First-principles data

Task: estimate the r2SCAN result for an O atom (bonded to 2 In and 1 Zn at 1.97 to 2.08 Å) in amorphous InGaZnO4 (cooled at 270 K/ps) (defect-free, quenched sample 1) (remark: such values missed their lab check; a learned potential made the glass).
Answer: C_Q(¹⁷O) 5.69 MHz and asymmetry parameter η of the electric field gradient tensor 0.04